Simulation summary

Calculations on the [RuO2(C2H3O2)(OH)(H2O)] species in an aqueous medium (trigonal bipyramidal, triplet, ligand bound by 1 carboxyl O; ligand, in any protonation state: acetate) with ωB97M-V/SMD//B3LYP-D4 with no outer waters yield a spin population on Ru of 0.89.